Task: estimate the DFT-r2SCAN result for grain-boundary diffusion of interstitial B along the Σ5 (210)[001] STGB of CsCl-type RuAl (remark: not checked against measurements).
Answer: segregation energy from the same defect in bulk RuAl (negative if bound) -1.20 eV